With binary-encounter-Bethe (BEB) theory on Hartree-Fock orbitals with an ωB97M-V threshold, we obtain for gaseous InEt2(hmds) (name: (bis(trimethylsilyl)amido)diethylindium (INCA-1)) (remark: not checked against measurements) an electron collisional ionisation rate coefficient in a Maxwellian plasma with kT_e = 2 eV of 9.6e-16 m³/s, an electron collisional ionisation rate coefficient in a Maxwellian plasma with kT_e = 3 eV of 7.5e-15 m³/s, an electron collisional ionisation rate coefficient in a Maxwellian plasma with kT_e = 5 eV of 5e-14 m³/s and an electron collisional ionisation rate coefficient in a Maxwellian plasma with kT_e = 10 eV of 2.7e-13 m³/s.
Calculations on gaseous AlCl(NMe2)2 (name: chlorobis(dimethylamido)aluminium) with binary-encounter-Bethe (BEB) theory on Hartree-Fock orbitals with an ωB97M-V threshold (remark: not checked against measurements) yield an electron collisional ionisation rate coefficient in a Maxwellian plasma with kT_e = 2 eV of 5.7e-16 m³/s, an electron collisional ionisation rate coefficient in a Maxwellian plasma with kT_e = 3 eV of 4.2e-15 m³/s, an electron collisional ionisation rate coefficient in a Maxwellian plasma with kT_e = 5 eV of 2.7e-14 m³/s and an electron collisional ionisation rate coefficient in a Maxwellian plasma with kT_e = 10 eV of 1.4e-13 m³/s.